{"formula": "BaGdAgSeS₂", "sg": "#63", "xc": "r2SCAN+rVV10", "ΔE to next VB (same spin) [eV]": 0.00}
{"formula": "Zn₃Co₃(AsO₄)₄", "sg": "#14", "xc": "r2SCAN+U", "ΔE to next VB (same spin) [eV]": 0.00}
{"formula": "CaUF₆", "sg": "#225", "xc": "r2SCAN+U", "ΔE to next VB (same spin) [eV]": 0.22}
{"formula": "LiCmOSe", "sg": "P4/nmm", "xc": "DFT-r2SCAN", "ΔE to next VB (same spin) [eV]": 0.00}
{"formula": "Sr₇Mn₇O₂₀", "sg": "#10", "xc": "r2SCAN+U", "ΔE to next VB (same spin) [eV]": 0.03}
{"formula": "LiOsF₆", "sg": "#148", "xc": "DFT-r2SCAN", "ΔE to next VB (same spin) [eV]": 0.03}
{"formula": "TlGdMnS₃", "sg": "#63", "xc": "r2SCAN+rVV10", "ΔE to next VB (same spin) [eV]": 0.13}
{"formula": "CoV3O8", "sg": "P1", "xc": "r2SCAN+U", "ΔE to next VB (same spin) [eV]": 1.05}
{"formula": "Co₃S₄", "sg": "#12", "xc": "DFT-r2SCAN", "ΔE to next VB (same spin) [eV]": 0.32}
{"formula": "Rb2NbPdS4", "sg": "Fddd", "xc": "r2SCAN+rVV10", "ΔE to next VB (same spin) [eV]": 0.00}
{"formula": "La₃GaCrS₇", "sg": "#173", "xc": "DFT-r2SCAN", "ΔE to next VB (same spin) [eV]": 0.00}
{"formula": "TlOsHCl₆", "sg": "#8", "xc": "r2SCAN+rVV10", "ΔE to next VB (same spin) [eV]": 0.41}
{"formula": "Fe₁₀OF₁₉", "sg": "#38", "xc": "r2SCAN+U", "ΔE to next VB (same spin) [eV]": 0.00, "magnitude of the VBM offset between spin channels [eV]": 0.32}
{"formula": "KPuO₂(CO₃)", "sg": "#194", "xc": "DFT-r2SCAN", "ΔE to next VB (same spin) [eV]": 0.00}
{"formula": "LiBiNiF₆", "sg": "#102", "xc": "r2SCAN+U", "ΔE to next VB (same spin) [eV]": 0.00}
{"formula": "NaAgTcF6", "sg": "P-31c", "xc": "DFT-r2SCAN", "ΔE to next VB (same spin) [eV]": 0.00}